[DFT (PBE)] trigonal ZrMgCSe (P3m1): E_f = -0.23 eV per atom
[DFT (PBEsol)] monoclinic AuMn (C2/m), -1% biaxial strain in the (100) plane: net spin moment = 0.00 Bohr magnetons per atom
[DFT (PBEsol)] rhombohedral Sn₃PO₄F₃ (R3), +1% biaxial strain in the (0001) plane: electron band mass = 0.85 mₑ
[GFN1-xTB (tight binding)] rhombohedral Ge₇Si₃ (R3m) (remark: doubtful: the gap is so narrow that the bands may be inverted): electron band mass = 0.32 mₑ